formula & case & theory & Bader charge of the reacting W atom at the transition state [e] & Bader charge of the reacting Hf atom at the transition state [e] & Bader charge of the reacting N atom at the transition state [e] \\
\hline
clean W(110) surface & reaction Hf(NMe2)4 → Hf(NMe2)3* + NMe2* (Hf(NMe2)4 = tetrakis(dimethylamido)hafnium) at a full inhibitor layer of benzotriazole (bound by benzotriazole → C6H5N3*; 2.0 per nm²), cell footprint 1.48 nm² & r2SCAN+rVV10 & 0.26 & 2.37 & -1.15 \\